Simulation summary

CoNi2InSb [P-6m2] was studied in SCAN+rVV10, where its computed electronic band gap equals 0.00 eV.
Within DFT-PBEsol, a (110)-oriented surface of Nb$_{2}$MoCo [Fm$\bar{3}$m] (thickness t = 6.6 Å) is found to have a mean nearest-neighbour distance of 2.621 Å, a film thickness (nucleus to nucleus) of 4.365 Å and a minimum atomic pair distance r$_{min}$ of 2.534 Å.
Within DFT-HSE06, a neutral H interstitial defect in InGa$_{2}$Al$_{5}$N$_{8}$ [C222] (relative to the pure elements, supercell of 32 atoms) (remark: doubtful: it includes the strain energy of another functional's geometry) is found to have a formation energy of 3.00 eV.
Within vdW-DF2, Au$_{6}$Sn$_{2}$Bi [C2/c] (remark: doubtful: it includes the strain energy of another functional's geometry) is found to have a heat of formation of 0.10 eV per atom.
Sb substituting for Te (site 3 of 4) in Cd2ZnSeTe2 [P3m1] (1 in 16) was studied in r2SCAN+D3(BJ)-ATM (remark: doubtful: the moment doesn't fit the electron count, so bands are partly filled on this k-mesh), where its computed gap between the highest occupied and lowest unoccupied levels equals 0.000 eV.
A (001)-oriented surface of SrMgGe$_{3}$ [Cmcm] (thickness t = 6.1 Å) was studied in DFT-HSE06 (remark: doubtful), where its electron work function equals 3.99 eV.
Within DFT-HSE06, the (111) surface of K2IrBr6 [Fm-3m] (17.6 Å film) (remark: doubtful: it includes the strain energy of another functional's geometry) is found to have a γ$_{surf}$ of 0.06 J m-2.
Within vdW-DF3-opt1, a (10$\bar{1}$1)-oriented surface of W$_{7}$Ni$_{6}$ [R$\bar{3}$m] (thickness t = 12.2 Å) is found to have an electron work function of 4.80 eV.
HfTiFe$_{2}$Ir$_{2}$Ga$_{2}$ [P$\bar{4}$m2] was studied in DFT-r2SCAN, where its density of states within about 0.4 eV of the Fermi energy equals 0.231 states/eV per atom.
Within TASK, PtS$_{2}$Cl$_{2}$ [C2/m] (remark: doubtful) is found to have an electron effective mass m* of 0.35 mₑ.
Within DFT-HSE06, the (100) surface of Ir2Si [Pnma] (5.3 Å film) (remark: doubtful) is found to have a density of states within about 0.2 eV of the Fermi energy of 0.457 states/eV per atom.
A neutral vacancy on the Al sublattice (site 1 of 2) in In$_{3}$GaAl$_{2}$P$_{6}$ [Cm] (periodic cell with 36 atoms) was studied in r2SCAN+rVV10, where its total spin magnetic moment of the cell equals 1 μ_B and its maximum spin magnetic moment on a single atom equals 0.108 μ_B.
A (100)-oriented surface of GaMoO$_{4}$F [P4/nmm] (thickness t = 16.9 Å) was studied in DFT-PBEsol, where its mean nearest-neighbour distance equals 1.808 Å, its film thickness (nucleus to nucleus) equals 16.40 Å and its minimum atomic pair distance r$_{min}$ equals 1.685 Å.
Within DFT-HSE06, a neutral vacancy on the S sublattice (next to 3 Cd and 1 Mg) in Mg$_{2}$Cd$_{2}$S$_{3}$Te [R3m] (relative to the pure elements, supercell of 32 atoms) (remark: doubtful: it includes the strain energy of another functional's geometry) is found to have a formation energy of 3.58 eV.
A neutral vacancy on the Se sublattice (site 1 of 2) in Y$_{4}$ZnSe$_{3}$ [I4/mmm] (periodic cell with 32 atoms) was studied in DFT-r2SCAN, where its density of states within about 0.4 eV of the Fermi energy equals 0.499 states/eV per atom.
A (010)-oriented surface of HfVO$_{4}$ [P2$_{1}$/c] (thickness t = 7.7 Å) was studied in DFT-PBEsol (remark: doubtful), where its γ$_{surf}$ equals 0.76 J m-2.
Within N12, a neutral Ag vacancy in LaNiAgSi2 [P4/nmm] (30-atom cell) is found to have a density of states within about 0.4 eV of the Fermi energy of 0.469 states/eV per atom.
BaMnRhAsP [C222$_{1}$] was studied in PET-OMat-S (machine-learned potential), where its shear modulus (VRH average) equals 35.56 GPa, its polycrystalline Young's modulus (Hill) equals 87.39 GPa, its largest normal-mode wavenumber at the simulation cell's Brillouin-zone center equals 375.5 cm-1, its energy of mixing ΔE$_{mix}$ (reference states: BaMnRhP$_{2}$ and BaMnRhAs$_{2}$, both in space group I$\bar{4}$m2) equals 10.29 meV atom⁻¹, its Poisson's ratio (Hill) equals 0.229 and its polycrystalline longitudinal elastic wave velocity v$_{l}$ equals 3.950 km s⁻¹.
Within DFT-r2SCAN, Cd substituting for Mg (site 2 of 2) in Mg$_{2}$ZrFeRh$_{4}$ [P4/mmm] (substituted fraction x = 1/8) is found to have a density of states within about 0.4 eV of the Fermi energy of 0.271 states/eV per atom, a spin polarization near E$_{F}$ of 2.44 %, a total spin magnetic moment of the cell of 17.16 μ_B and a maximum spin magnetic moment on a single atom of 3.500 μ_B.
K4Bi3SbS4Se4 [Cm] was studied in DFT-PBEsol, where its heat of formation equals -0.78 eV per atom.
A (10$\bar{1}$1)-oriented surface of GeSi$_{5}$ [R32] (hydrogen-terminated film, 11.1 Å thick) was studied in DFT (LDA), where its computed E$_{g}$^dir equals 1.547 eV.
Within SCAN+rVV10, a neutral vacancy on the N sublattice (next to 2 Ti and 4 W) in Ti$_{2}$TaW$_{3}$N$_{6}$ [Pmm2] (relative to the pure elements, supercell of 24 atoms) (remark: doubtful: it includes the strain energy of another functional's geometry) is found to have a formation energy of 3.54 eV.
Within optB88-vdW, Se substituting for I (next to 2 Ga, 3 K and 1 Na) in K$_{2}$NaGaI$_{4}$ [P2/m] (doped with 6.25% selenium) is found to have a total spin magnetic moment of the cell of 1 μ_B.
Neutral antisite P on the Sb sublattice (site 1 of 3) in Ga$_{8}$PAs$_{4}$Sb$_{3}$ [Cm] (relative to the pure elements, supercell of 32 atoms) was studied in DFT-HSE06, where its formation energy equals -0.45 eV.